Simulation summary

## CsScTe2 in P63/mmc
PET-MAD-S 1.6 (machine-learned potential) results
compression modulus: 31 GPa

## rhombohedral In3GaS6 in #146
HSE06 hybrid DFT results
theoretical VBM–CBM gap: 1.39 eV

## rhombohedral GeSiC2 in #160, sheared by +3.6% between the [1-100] and [0001] axes
r2SCAN meta-GGA results
E(ε) − E(0): 5.570 meV atom⁻¹
tangential stress: 4.239 GPa

## cubic SrCaCd2 in #225
HSE06 hybrid DFT results
theoretical VBM–CBM gap: 0.00 eV